Calculated properties

A Gd atom occupying a Si lattice site in β-carborundum (-1 charge state, excluding phonon scattering by free carriers) was studied in HSE06 (partly with r2SCAN force constants) + T-matrix and Boltzmann transport (remark: the same calculation in r2SCAN missed its lab check on dopants that give free carriers; the defect's scattering is probably a little low; rough, as it's largely extrapolated to long waves; from a small supercell, whose images affect the defect strongly), where its lattice thermal conductivity at 300 K (1e21 defects/cm³) equals 47.2 W/(m K).